transition-state theory on rev-vdW-DF2//r2SCAN+rVV10 (no better than guessing on published processes) gives the initial uptake of bis(ethylcyclopentadienyl)ruthenium after the inhibitor aniline (100 Pa; a layer with a one-molecule gap in each cell wherever it stays) on clean W(110) vs. SiOCH modelled as methylated a-SiO2 with 2.8 Si-CH3/nm² and 1.4 OH/nm² (precursor partial pressure 10 Pa) (remark: this method missed its lab check on sticking probabilities; first steps on ideal surfaces, not a film's selectivity; one patch of a glass that a learned potential made; the limits are for a further step that takes 1 s or no time; the slab may have a lower form; this approach missed its lab check on selectivity; uptake on SiOCH is rough; uptake on W(110) may be too high) a lower limit of log10 of the uptake rate on W(110) over that on SiOCH (150 °C) of 19.1 and a upper limit of log10 of the uptake rate on W(110) over that on SiOCH (150 °C) of 22.0.